First-principles data

When DyPoBr (space group #59) is calculated with HSE06 (remark: 4f levels left out), the theoretical band gap is 1.40 eV.